Simulation summary

gas-phase reaction Se(SH)2 → Se(SH) + SH | ωB97M-V//PBE0-D3(BJ) (remark: not checked against measurements) | ΔH_diss(298 K) of the bond: 213.5 kJ/mol | ΔG (298 K, 1 bar): 169 kJ/mol | ΔG (500 K, 1 bar): 139 kJ/mol | ΔG (700 K, 1 bar): 110 kJ/mol
gas-phase reaction Cu(acac)(NMe3) → Cu(acac) + NMe3, acac: acetylacetonato | PBE0-D3(BJ) (remark: this method missed its lab check) | ΔH_diss(298 K) of the bond: 119.2 kJ/mol | reaction entropy at 298 K and 1 bar: 159 J/(mol K)
gas-phase reaction SeCl(NH2) → SeCl + NH2 | ωB97M(2)//PBE0-D3(BJ) (remark: not checked against measurements) | ΔH_diss(298 K) of the bond: 264.8 kJ/mol
gas-phase reaction Fe(CO)4(thf) → Fe(CO)4 + THF, thf: tetrahydrofuran | r²SCAN-D4//PBE0-D3(BJ) (remark: this method missed its lab check; a ground state's spin is unsure) | ΔH_diss(298 K) of the bond: 79.9 kJ/mol
gas-phase reaction Pt(iPr-amd)2 → Pt(iPr-amd) + iPr-amd, iPr-amd: N,N'-diisopropylacetamidinato | PBE0-D3(BJ) (remark: not checked against measurements) | ΔH_diss(298 K) of the bond: 441.3 kJ/mol | reaction entropy at 298 K and 1 bar: 248 J/(mol K)
gas-phase reaction Ni(MeCp)(allyl) → Ni(MeCp) + allyl | r²SCAN-D4//PBE0-D3(BJ) (remark: not checked against measurements) | ΔH_diss(298 K) of the bond: 352.1 kJ/mol
gas-phase reaction Co(tfac)2 → Co(tfac) + tfac, tfac: trifluoroacetylacetonato | PBE0-D3(BJ) (remark: not checked against measurements) | ΔH_diss(298 K) of the bond: 446.2 kJ/mol | reaction entropy at 298 K and 1 bar: 206 J/(mol K)
gas-phase reaction ZrCp(OH)3 → ZrCp(OH)2 + OH | ωB97M(2)//PBE0-D3(BJ) (remark: not checked against measurements) | ΔH_diss(298 K) of the bond: 490.6 kJ/mol
gas-phase reaction GeH3(NiPr2) → GeH3 + NiPr2 | PBE0-D3(BJ) (remark: not checked against measurements) | ΔH_diss(298 K) of the bond: 272.8 kJ/mol | reaction entropy at 298 K and 1 bar: 175 J/(mol K)
the gas-phase reaction Ti(SiMe3)4 → Ti(SiMe3)3 + SiMe3 | ωB97M-V//PBE0-D3(BJ) (remark: not checked against measurements) | ΔH_diss(298 K) of the bond: 197.3 kJ/mol | ΔG (298 K, 1 bar): 135 kJ/mol | ΔG (500 K, 1 bar): 93 kJ/mol | ΔG (700 K, 1 bar): 52 kJ/mol
gas-phase reaction RhCp(CO)(PH3) → RhCp(CO) + PH3 | PBE0-D3(BJ) (remark: not checked against measurements; a ground state's spin is unsure) | ΔH_diss(298 K) of the bond: 204.1 kJ/mol | reaction entropy at 298 K and 1 bar: 155 J/(mol K)
gas-phase reaction WCl4(NMe2)2 → WCl4(NMe2) + NMe2 | ωB97M(2)//PBE0-D3(BJ) (remark: not checked against measurements) | ΔH_diss(298 K) of the bond: 227.5 kJ/mol
gas-phase reaction SiCl2(OH2) → SiCl2 + H2O | PBE0-D3(BJ) (remark: not checked against measurements) | ΔH_diss(298 K) of the bond: 50.5 kJ/mol | reaction entropy at 298 K and 1 bar: 132 J/(mol K)
gas-phase reaction InHBr2 → InBr2 + H | PBE0-D3(BJ) (remark: not checked against measurements) | ΔH_diss(298 K) of the bond: 261.6 kJ/mol | reaction entropy at 298 K and 1 bar: 115 J/(mol K)
gas-phase reaction HfBr4 → HfBr3 + Br | ωB97M-V//PBE0-D3(BJ) (remark: not checked against measurements) | ΔH_diss(298 K) of the bond: 422.4 kJ/mol | ΔG (298 K, 1 bar): 378 kJ/mol | ΔG (500 K, 1 bar): 347 kJ/mol | ΔG (700 K, 1 bar): 316 kJ/mol
the gas-phase reaction Ga(NH2)(NMe2)2 → Ga(NH2)(NMe2) + NMe2 | PBE0-D3(BJ) (remark: not checked against measurements) | ΔH_diss(298 K) of the bond: 294.5 kJ/mol | reaction entropy at 298 K and 1 bar: 195 J/(mol K)
gas-phase reaction WF2Cl4 → WFCl4 + F | CCSD(T)//PBE0-D3(BJ) | ΔH_diss(298 K) of the bond: 376.0 kJ/mol
gas-phase reaction SnH3(NMe2) → SnH2(NMe2) + H | r²SCAN-D4//PBE0-D3(BJ) | ΔH_diss(298 K) of the bond: 275.0 kJ/mol
gas-phase reaction ZnMeEt → ZnMe + Et | ωB97M-V//PBE0-D3(BJ) (remark: this method missed its lab check) | ΔH_diss(298 K) of the bond: 281.5 kJ/mol | ΔG (298 K, 1 bar): 233 kJ/mol | ΔG (500 K, 1 bar): 199 kJ/mol | ΔG (700 K, 1 bar): 165 kJ/mol
gas-phase reaction SnH2(C2H4) → SnH2 + C2H4 | CCSD(T)//PBE0-D3(BJ) (remark: not checked against measurements) | ΔH_diss(298 K) of the bond: 50.4 kJ/mol
the gas-phase reaction SiCl3(hmds) → SiCl3 + hmds, hmds: bis(trimethylsilyl)amido | ωB97M-V//PBE0-D3(BJ) (remark: not checked against measurements) | ΔH_diss(298 K) of the bond: 479.1 kJ/mol | ΔG (298 K, 1 bar): 412 kJ/mol | ΔG (500 K, 1 bar): 366 kJ/mol | ΔG (700 K, 1 bar): 320 kJ/mol
gas-phase reaction GeCl3(OMe) → GeCl3 + OMe | PBE0-D3(BJ) (remark: not checked against measurements) | ΔH_diss(298 K) of the bond: 331.2 kJ/mol | reaction entropy at 298 K and 1 bar: 170 J/(mol K)
the gas-phase reaction YCp2(hmds) → YCp2 + hmds, hmds: bis(trimethylsilyl)amido | ωB97M(2)//PBE0-D3(BJ) (remark: not checked against measurements) | ΔH_diss(298 K) of the bond: 472.5 kJ/mol
the gas-phase reaction GeMe3(SiCl3) → GeMe3 + SiCl3 | r²SCAN-D4//PBE0-D3(BJ) | ΔH_diss(298 K) of the bond: 300.7 kJ/mol
gas-phase reaction Cr(C6H6)(CO)3 → Cr(C6H6)(CO)2 + CO | PBE0-D3(BJ) (remark: this method missed its lab check; a ground state's spin is unsure) | ΔH_diss(298 K) of the bond: 197.0 kJ/mol | reaction entropy at 298 K and 1 bar: 178 J/(mol K)
gas-phase reaction Ru(guan)3 → Ru(guan)2 + guan, guan: N,N'-diisopropyl-2-dimethylamidoguanidinato | PBE0-D3(BJ) (remark: not checked against measurements) | ΔH_diss(298 K) of the bond: 243.8 kJ/mol | reaction entropy at 298 K and 1 bar: 259 J/(mol K)
the gas-phase reaction Ti(NMe2)3(Me-amd) → Ti(NMe2)2(Me-amd) + NMe2, Me-amd: N,N'-dimethylacetamidinato | PBE0-D3(BJ) (remark: not checked against measurements) | ΔH_diss(298 K) of the bond: 252.6 kJ/mol | reaction entropy at 298 K and 1 bar: 208 J/(mol K)
gas-phase reaction Si(nPr)(OMe)3 → Si(nPr)(OMe)2 + OMe | CCSD(T)//PBE0-D3(BJ) (remark: not checked against measurements) | ΔH_diss(298 K) of the bond: 515.8 kJ/mol
gas-phase reaction BCpMe2 → BCpMe + Me | r²SCAN-D4//PBE0-D3(BJ) (remark: not checked against measurements) | ΔH_diss(298 K) of the bond: 365.1 kJ/mol
gas-phase reaction SbMe2(NMe2) → SbMe2 + NMe2 | ωB97M(2)//PBE0-D3(BJ) (remark: not checked against measurements) | ΔH_diss(298 K) of the bond: 229.8 kJ/mol
the gas-phase reaction Si(OMe)3(OEt) → Si(OMe)3 + OEt | PBE0-D3(BJ) (remark: not checked against measurements) | ΔH_diss(298 K) of the bond: 488.0 kJ/mol | reaction entropy at 298 K and 1 bar: 198 J/(mol K)
gas-phase reaction LaCp2(NHtBu) → LaCp2 + NHtBu | CCSD(T)//PBE0-D3(BJ) (remark: not checked against measurements; a large T1 diagnostic) | ΔH_diss(298 K) of the bond: 377.2 kJ/mol